DFT results

At the r²SCAN level, Mg3Au in P63/mmc (r2SCAN structure) shows a product of bulk resistivity and electron mean free path for current along a, with constant mean free path of 13.1 ×10⁻¹⁶ Ω m², a ρ₀λ product along c (constant mean free path approximation) of 20.0 ×10⁻¹⁶ Ω m² and a ρ×λ figure of merit (constant mean free path, from the isotropic average of the conductivity tensor) of 14.8 ×10⁻¹⁶ Ω m².
At the r2SCAN+SOC level, NbIr in P4/mmm (remark: not checked against measurements; the phonons aren't converged; the lattice has imaginary phonons at 295 K in one or more functionals) shows a product of bulk resistivity and electron mean free path for current along a, with constant mean free path of 5.83 ×10⁻¹⁶ Ω m², a ρ₀λ product along c (constant mean free path approximation) of 6.48 ×10⁻¹⁶ Ω m² and a (ρ₀λ)_avg, average over transport directions, constant mean free path of 6.03 ×10⁻¹⁶ Ω m².
At the r²SCAN level, Hf5Pd9P7 in Amm2 (r2SCAN structure, axes a < c < b) shows a product of bulk resistivity and electron mean free path for current along a, with constant mean free path of 44.5 ×10⁻¹⁶ Ω m², a (ρ₀λ)_b, constant mean free path of 98.9 ×10⁻¹⁶ Ω m², a ρ₀λ product along c (constant mean free path approximation) of 44.3 ×10⁻¹⁶ Ω m² and a ρ×λ figure of merit (constant mean free path, from the isotropic average of the conductivity tensor) of 54.4 ×10⁻¹⁶ Ω m².
According to r²SCAN, Li3In2 in R-3m (r2SCAN structure) has a product of bulk resistivity and electron mean free path for current along a, with constant mean free path of 15.5 ×10⁻¹⁶ Ω m², a ρ₀λ product along c (constant mean free path approximation) of 21.9 ×10⁻¹⁶ Ω m² and a ρ×λ figure of merit (constant mean free path, from the isotropic average of the conductivity tensor) of 17.1 ×10⁻¹⁶ Ω m².
At the r²SCAN level, YPdTl in P-62m (r2SCAN structure) shows a product of bulk resistivity and electron mean free path for current along a, with constant mean free path of 31.9 ×10⁻¹⁶ Ω m², a ρ₀λ product along c (constant mean free path approximation) of 9.89 ×10⁻¹⁶ Ω m² and a ρ×λ figure of merit (constant mean free path, from the isotropic average of the conductivity tensor) of 18.3 ×10⁻¹⁶ Ω m².
According to r²SCAN, CaRh2Ge2 in I4/mmm (remark: not checked against measurements) has a product of bulk resistivity and electron mean free path for current along a, with constant mean free path of 21.6 ×10⁻¹⁶ Ω m², a ρ₀λ product along c (constant mean free path approximation) of 14.3 ×10⁻¹⁶ Ω m² and a (ρ₀λ)_avg, average over transport directions, constant mean free path of 18.4 ×10⁻¹⁶ Ω m².
According to HSE06, BaCu8As4 in I4/m (r2SCAN structure) has a product of bulk resistivity and electron mean free path for current along a, with constant mean free path of 40.8 ×10⁻¹⁶ Ω m², a ρ₀λ product along c (constant mean free path approximation) of 12.7 ×10⁻¹⁶ Ω m² and a ρ×λ figure of merit (constant mean free path, from the isotropic average of the conductivity tensor) of 23.5 ×10⁻¹⁶ Ω m².
According to r2SCAN (VASP), Pt2CuIn in P4/mmm (remark: not checked against measurements) has a product of bulk resistivity and electron mean free path for current along a, with constant mean free path of 19.0 ×10⁻¹⁶ Ω m², a ρ₀λ product along c (constant mean free path approximation) of 12.0 ×10⁻¹⁶ Ω m² and a (ρ₀λ)_avg, average over transport directions, constant mean free path of 15.9 ×10⁻¹⁶ Ω m².
According to r2SCAN+SOC, SrPt3Al2 in P6/mmm (r2SCAN structure) has a product of bulk resistivity and electron mean free path for current along a, with constant mean free path of 45.5 ×10⁻¹⁶ Ω m², a ρ₀λ product along c (constant mean free path approximation) of 8.09 ×10⁻¹⁶ Ω m² and a ρ×λ figure of merit (constant mean free path, from the isotropic average of the conductivity tensor) of 17.9 ×10⁻¹⁶ Ω m².
According to LAK, AuCd-type MoIr (remark: not checked against measurements) has a product of bulk resistivity and electron mean free path for current along a, with constant mean free path of 6.47 ×10⁻¹⁶ Ω m², a (ρ₀λ)_b, constant mean free path of 6.25 ×10⁻¹⁶ Ω m², a ρ₀λ product along c (constant mean free path approximation) of 8.45 ×10⁻¹⁶ Ω m² and a (ρ₀λ)_avg, average over transport directions, constant mean free path of 6.93 ×10⁻¹⁶ Ω m².
At the LAK level, ZrCuSi in Pnma (r2SCAN structure, axes b < a < c) shows a product of bulk resistivity and electron mean free path for current along a, with constant mean free path of 13.9 ×10⁻¹⁶ Ω m², a (ρ₀λ)_b, constant mean free path of 24.0 ×10⁻¹⁶ Ω m², a ρ₀λ product along c (constant mean free path approximation) of 24.9 ×10⁻¹⁶ Ω m² and a ρ×λ figure of merit (constant mean free path, from the isotropic average of the conductivity tensor) of 19.5 ×10⁻¹⁶ Ω m².
According to r2SCAN+SOC, Rh3P2 in P-4m2 (r2SCAN structure) (remark: the lattice has imaginary phonons at 295 K in one or more functionals) has a product of bulk resistivity and electron mean free path for current along a, with constant mean free path of 16.6 ×10⁻¹⁶ Ω m², a ρ₀λ product along c (constant mean free path approximation) of 13.7 ×10⁻¹⁶ Ω m² and a ρ×λ figure of merit (constant mean free path, from the isotropic average of the conductivity tensor) of 15.5 ×10⁻¹⁶ Ω m².
According to r2SCAN (VASP), AuCu3-type LaSn3 (remark: not checked against measurements; the lattice has imaginary phonons at 295 K in one or more functionals) has a ρλ at constant λ of 9.11 ×10⁻¹⁶ Ω m².
At the HSE06 level, HfSn in P213 (r2SCAN structure) (remark: the lattice has imaginary phonons at 295 K in one or more functionals) shows a ρλ at constant λ of 15.8 ×10⁻¹⁶ Ω m².
According to r2SCAN+SOC, Lu5Sn3 in P63/mcm (r2SCAN structure) has a product of bulk resistivity and electron mean free path for current along a, with constant mean free path of 47.2 ×10⁻¹⁶ Ω m², a ρ₀λ product along c (constant mean free path approximation) of 32.7 ×10⁻¹⁶ Ω m² and a ρ×λ figure of merit (constant mean free path, from the isotropic average of the conductivity tensor) of 41.2 ×10⁻¹⁶ Ω m².
At the PBEsol level, ScAgSn in P-62m (r2SCAN structure) shows a product of bulk resistivity and electron mean free path for current along a, with constant mean free path of 86.5 ×10⁻¹⁶ Ω m², a ρ₀λ product along c (constant mean free path approximation) of 38.8 ×10⁻¹⁶ Ω m² and a ρ×λ figure of merit (constant mean free path, from the isotropic average of the conductivity tensor) of 61.4 ×10⁻¹⁶ Ω m².